Computed values

With PBEsol, we obtain for GaMnSr [P4/nmm] a calculated density of 5.014 g/cm3, a mean nearest-neighbour (NN) spacing of 2.764 angstrom, a lattice parameter a of 4.394 angstrom, a unit-cell edge length c of 7.284 angstrom and an average nearest-neighbor distance at the 4-coordinate Ga site of 2.530 angstrom.
Calculations on BiLuMg2O6 [R3] with r2SCAN yield a calculated density of 7.304 g/cm3, a mean nearest-neighbour (NN) spacing of 2.064 angstrom, a lattice parameter a of 5.373 angstrom, a unit-cell edge length c of 14.42 angstrom and an average nearest-neighbor distance at the 6-coordinate Lu site of 2.231 angstrom.
Calculations on Co2GePSr [Cm] with PBEsol yield a calculated density of 6.286 g/cm3, a mean nearest-neighbour (NN) spacing of 2.389 angstrom, a lattice parameter a of 10.76 angstrom, a b-axis length of 5.504 angstrom, a unit-cell edge length c of 9.861 angstrom and a ∠(a, c) of the conventional cell of 123.0 degrees.
Calculations on Hg2MgMn2Te5 [Cm] with r2SCAN yield a calculated density of 5.787 g/cm3, a mean nearest-neighbour (NN) spacing of 2.767 angstrom, a lattice parameter a of 15.08 angstrom, a b-axis length of 4.594 angstrom, a unit-cell edge length c of 11.17 angstrom and a ∠(a, c) of the conventional cell of 119.5 degrees.
With r2SCAN, we obtain for AgMnSi [P4/nmm] a calculated density of 7.012 g/cm3, a mean nearest-neighbour (NN) spacing of 2.445 angstrom, a lattice parameter a of 3.830 angstrom, a unit-cell edge length c of 6.164 angstrom and an average nearest-neighbor distance at the 9-coordinate Ag site of 2.822 angstrom.
Calculations on As4Te3 [R-3m] with r²SCAN+D3(BJ) yield a calculated density of 6.280 g/cm3, a mean nearest-neighbour (NN) spacing of 2.765 angstrom, a lattice parameter a of 3.966 angstrom, a unit-cell edge length c of 79.47 angstrom and a mean first-shell distance ⟨R⟩ for the As site of 2.785 angstrom.
Calculations on Ca2NbO4 [I4/mmm] with r2SCAN yield a calculated density of 4.173 g/cm3, a mean nearest-neighbour (NN) spacing of 2.060 angstrom, a lattice parameter a of 3.976 angstrom, a unit-cell edge length c of 11.94 angstrom and an average nearest-neighbor distance at the 6-coordinate Nb site of 2.004 angstrom.
With PBEsol, we obtain for Al2MnPb [P63/mmc] a calculated density of 7.685 g/cm3, a mean nearest-neighbour (NN) spacing of 2.518 angstrom, a lattice parameter a of 4.473 angstrom, a unit-cell edge length c of 7.885 angstrom and an average nearest-neighbor distance at the 3-coordinate Pb site of 2.582 angstrom.
Calculations on AlAuZr [Pnma] with r2SCAN yield a calculated density of 9.480 g/cm3, a mean nearest-neighbour (NN) spacing of 2.671 angstrom, a lattice parameter a of 6.688 angstrom, a b-axis length of 4.321 angstrom, a unit-cell edge length c of 7.641 angstrom and an average nearest-neighbor distance at the 10-coordinate Al site of 2.876 angstrom.
Calculations on As2CdSi [Ama2] with r2SCAN yield a calculated density of 4.924 g/cm3, a mean nearest-neighbour (NN) spacing of 2.411 angstrom, a lattice parameter a of 8.308 angstrom, a b-axis length of 8.340 angstrom, a unit-cell edge length c of 11.31 angstrom and an average nearest-neighbor distance at the 4-coordinate Si site of 2.428 angstrom. Measurements on As2CdSi (chalcopyrite, I-42d) find a density of 5.12 g/cm³ (from lattice constants).
Calculations on GaU [P-6m2] with PBEsol yield a calculated density of 14.06 g/cm3, a mean nearest-neighbour (NN) spacing of 2.844 angstrom, a lattice parameter a of 2.844 angstrom, a unit-cell edge length c of 5.187 angstrom and a smallest separation between any gallium atom and another atom of 2.844 angstrom.
Calculations on Sc5Pt4Sn [P4/mmm] (+2.4% uniaxial strain along [100]) with r2SCAN yield a calculated density of 9.889 g/cm3, a mean nearest-neighbour (NN) spacing of 2.877 angstrom and a maximum first-shell Sc–neighbour separation r_max of 3.348 angstrom.
With r2SCAN, we obtain for LaLu2O4 [Cmcm] a calculated density of 9.303 g/cm3, a mean nearest-neighbour (NN) spacing of 2.256 angstrom, a lattice parameter a of 3.300 angstrom, a b-axis length of 10.96 angstrom, a unit-cell edge length c of 10.91 angstrom and an average nearest-neighbor distance at the 6-coordinate Lu site of 2.264 angstrom.
Calculations on Al2B2Cu2Ni [Cmmm] with PBEsol yield a calculated density of 5.812 g/cm3, a mean nearest-neighbour (NN) spacing of 2.123 angstrom, a lattice parameter a of 3.014 angstrom, a b-axis length of 15.79 angstrom, a unit-cell edge length c of 3.138 angstrom and an average nearest-neighbor distance at the 6-coordinate Cu site of 2.294 angstrom.
With r²SCAN+D3(BJ), we obtain for W3S2Se2Te2 [P3m1] (P3m1 order with 4% unlike pairs) a calculated density of 8.726 g/cm3, a mean nearest-neighbour (NN) spacing of 2.540 angstrom, a lattice parameter a of 3.325 angstrom and a unit-cell edge length c of 40.89 angstrom.
With r2SCAN, we obtain for AgRh7 [Fm-3m] (+1.2% equibiaxial strain in (001)) a calculated density of 12.06 g/cm3, a mean nearest-neighbour (NN) spacing of 2.711 angstrom, a shortest bond length from Rh to its first coordination sphere of 2.711 angstrom, a maximum first-shell Rh–neighbour separation r_max of 2.744 angstrom and an out-of-plane strain normal to (001) of -1.284 %.
Calculations on C10F4N4S4 [P21/c] with r²SCAN+D3(BJ) yield a calculated density of 2.023 g/cm3, a mean nearest-neighbour (NN) spacing of 1.395 angstrom, a lattice parameter a of 5.907 angstrom, a b-axis length of 5.519 angstrom, a unit-cell edge length c of 19.67 angstrom and a ∠(a, c) of the conventional cell of 103.2 degrees.
Calculations on ZrSeHBr [R3m] with r²SCAN+D3(BJ) yield a calculated density of 5.487 g/cm3, a mean nearest-neighbour (NN) spacing of 2.404 angstrom, a lattice parameter a of 3.590 angstrom, a unit-cell edge length c of 20.42 angstrom and an average nearest-neighbor distance at the 3-coordinate Zr site of 2.075 angstrom.
Calculations on K2Na2PoS [P4/nmm] with PBEsol yield a calculated density of 3.276 g/cm3, a mean nearest-neighbour (NN) spacing of 3.087 angstrom, a lattice parameter a of 4.862 angstrom, a unit-cell edge length c of 15.66 angstrom and an average nearest-neighbor distance at the 9-coordinate S site of 3.187 angstrom.
Calculations on Al2CuPt [Cmme] with r2SCAN yield a calculated density of 9.444 g/cm3, a mean nearest-neighbour (NN) spacing of 2.580 angstrom, a lattice parameter a of 5.418 angstrom, a b-axis length of 7.663 angstrom, a unit-cell edge length c of 5.296 angstrom and an average nearest-neighbor distance at the 14-coordinate Pt site of 2.820 angstrom.
With PBEsol, we obtain for Al6Ru2W [Fmmm] a calculated density of 7.084 g/cm3, a mean nearest-neighbour (NN) spacing of 2.589 angstrom, a lattice parameter a of 4.497 angstrom, a b-axis length of 8.461 angstrom, a unit-cell edge length c of 13.50 angstrom and an average nearest-neighbor distance at the 14-coordinate W site of 2.830 angstrom.
With r2SCAN, we obtain for AgPtSr6 [P3] a calculated density of 3.802 g/cm3, a mean nearest-neighbour (NN) spacing of 3.044 angstrom, a lattice parameter a of 7.585 angstrom and a unit-cell edge length c of 21.79 angstrom.
Calculations on CoAuCuIn3 [P-3m1] with r2SCAN yield a calculated density of 9.486 g/cm3, a mean nearest-neighbour (NN) spacing of 2.568 angstrom, a lattice parameter a of 4.184 angstrom, a unit-cell edge length c of 15.34 angstrom and an average nearest-neighbor distance at the 6-coordinate In site of 2.738 angstrom.
Calculations on Cd6S3Se4Sn [R3m] with r2SCAN yield a calculated density of 6.376 g/cm3, a mean nearest-neighbour (NN) spacing of 2.796 angstrom, a lattice parameter a of 3.989 angstrom, a unit-cell edge length c of 68.32 angstrom and an average nearest-neighbor distance at the 6-coordinate Sn site of 2.906 angstrom.